Computed values

1. V_O defect in the interface region of a-HfO2 on a-In3GaZn2O8, 1.2 Å into the amorphous HfO2 from interface 2, total charge 0, reaction: the O vacancy + H2 → 2 H on its cations: HISS (remark: one path at one site in one model; an end point may not be fully relaxed; may include a change elsewhere in the stack; not checked against measurements) energy of the final state relative to the neutral site alone and H2 in the gas -0.37 eV
2. near-interface regular Hf–O bond, a-HfO2 on a-InGaZn4O7, 0.9 Å into the amorphous HfO2 from interface 1, total charge 0, reaction: Hf-O + H2 → Hf-H + H-O: HSE06 hybrid DFT (remark: one path at one site in one model; an end point may not be fully relaxed; not checked against measurements) energy of the final state relative to the neutral site alone and H2 in the gas 1.57 eV
3. near-interface regular In–O bond, a-Al2O3 on a-In3GaZn2O8, 3.3 Å into the amorphous In3GaZn2O8 from interface 2, total charge 0, reaction: In-O + H2 → In-H + H-O: RPBE (remark: one path at one site in one model; the bonds that change differ from those named; an end point may not be fully relaxed; the path dips below its end; not checked against measurements) energy of the final state relative to the neutral site alone and H2 in the gas 1.12 eV
4. near-interface regular Zn–O bond, a-HfO2 on a-InGa3Zn2O8, 0.3 Å into the amorphous HfO2 from interface 1, total charge 0, reaction: Zn-O + H2 → Zn-H + H-O: RPBE (remark: one path at one site in one model; the bonds that change differ from those named; the end differs between HSE06 and r2SCAN; not checked against measurements) energy of the final state relative to the neutral site alone and H2 in the gas 0.93 eV
5. vacant oxygen site near the boundary between amorphous Al2O3 and the (-201) face of β-phase Ga2O3, 5.0 Å into the amorphous Al2O3 from interface 1, total charge 0, reaction: the O vacancy + H2 → 2 H on its cations: RPBE (remark: one path at one site in one model; not checked against measurements) energy of the final state relative to the neutral site alone and H2 in the gas 0.19 eV